First-principles data

Ga1 Pt12 Zr3 (space group P4/mmm, no. 123) by r2SCAN -> cell volume per atom 15.9 A^3/atom
N2 Si1 Sr2 (space group Cmce, no. 64) by r2SCAN -> average Bader charge of Sr 1.46 e, average Bader charge of Si 1.41 e, average Bader charge of N -2.16 e
Ag1 Cu5 (space group Cmmm, no. 65) by r2SCAN -> absorption cross section per particle volume (C_abs/V) for a small sphere immersed in water, 400 to 700 nm 30 μm²/μm³, absorption cross section per particle volume (C_abs/V) for a small sphere immersed in water, 700 to 1350 nm 0.88 μm²/μm³
Ba2CaIn2Bi4 (space group C2/m) by r2SCAN+rVV10 (remark: metallic, and in good metals electrons carry most of the heat) -> Pugh ratio (K/G) 2.16, longitudinal speed of sound 2.62 km s⁻¹, transverse sound velocity 1.40 km s⁻¹, average sound velocity 1.56 km s⁻¹, TD 143 K, minimum lattice thermal conductivity κ_min 0.28 W/m-K
Pd3 Sc2 (space group Cmcm, no. 63) by r2SCAN -> dip position in the reflection spectrum 440 nm, reflectance at the dip minimum 33 %
Ga1 Ir1 Li4 O6 (space group C2, no. 5) by r2SCAN -> Ga-site Vzz -2.04 ×10²¹ V/m², asymmetry parameter of the electric field gradient at Ga 0.49, magnitude of e²qQ/h at the Ga site 8.45 MHz, highest pure quadrupole resonance frequency of gallium 4.39 MHz
In2 Pd1 Si1 Sr1 (space group I4mm, no. 107) by r2SCAN -> cell volume per atom 23.0 A^3/atom
Al1 C1 Cr1 V1 (space group P6̄m2, no. 187) by r2SCAN -> shortest Cr–C distance 1.98 Å, shortest V–C distance 2.01 Å, shortest Cr–Al distance 2.68 Å, shortest V–Al distance 2.72 Å
ScCrAl5 (space group P4/mmm) by r2SCAN -> absorption cross section per particle volume (C_abs/V) for a small sphere immersed in water, 400 to 700 nm 14 μm²/μm³, absorption cross section per particle volume (C_abs/V) for a small sphere immersed in water, 700 to 1350 nm 3.2 μm²/μm³
As4 Hf1 Ni2 Pd2 Ti2 (space group Pm, no. 6) by r2SCAN -> number of electrons in occupied 5d states per Hf atom 3.1, occupied Hf 5d band center relative to the Fermi level -3.33 eV, number of electrons in occupied 3d states per Ti atom 2.9, occupied Ti 3d band center relative to the Fermi level -2.25 eV, number of electrons in occupied 3d states per Ni atom 8.9, occupied Ni 3d band center relative to the Fermi level -2.22 eV
Nb1 O6 Sr2 V1 (space group C2/m, no. 12) by r2SCAN+U -> shortest Nb–O distance 1.96 Å, shortest V–O distance 1.97 Å, shortest Sr–O distance 2.63 Å
C₄H₅AgN₂ (space group P2₁/c, no. 14) by r2SCAN+rVV10 -> number of electrons in occupied 4d states per Ag atom 9.7, centroid of the occupied Ag 4d PDOS (E_VBM = 0) -2.68 eV, number of electrons in occupied 2p states per C atom 2.8, centroid of the occupied C 2p PDOS (E_VBM = 0) -5.10 eV, number of electrons in occupied 2p states per N atom 3.7, centroid of the occupied N 2p PDOS (E_VBM = 0) -4.66 eV
Br4 Na2 Zn1 (space group Pnma, no. 62) by r2SCAN+rVV10 -> Zn-site Vzz -1.22 ×10²¹ V/m², asymmetry parameter of the electric field gradient at Zn 0.18, magnitude of e²qQ/h at the Zn site 3.58 MHz, highest pure quadrupole resonance frequency of zinc 1.07 MHz
Ga1 I6 Tl2 Y1 (space group R3, no. 146) by r2SCAN+rVV10 -> number of electrons in occupied 6s states per Tl atom 2.0, centroid of the occupied Tl 6s PDOS (E_VBM = 0) -4.35 eV, number of electrons in occupied 6p states per Tl atom 0.9, number of electrons in occupied 4d states per Y atom 1.8, number of electrons in occupied 4s states per Ga atom 1.9, centroid of the occupied Ga 4s PDOS (E_VBM = 0) -3.38 eV
Rh1 Sr2 Zn1 (space group Amm2, no. 38) by r2SCAN -> absorption cross section per particle volume (C_abs/V) for a small sphere immersed in water, 400 to 700 nm 22 μm²/μm³, absorption cross section per particle volume (C_abs/V) for a small sphere immersed in water, 700 to 1350 nm 7.7 μm²/μm³
K2 Na2 S8 Sn3 (space group C2/c, no. 15) by r2SCAN+rVV10 -> centroid of the occupied S 3p PDOS (E_VBM = 0) -1.50 eV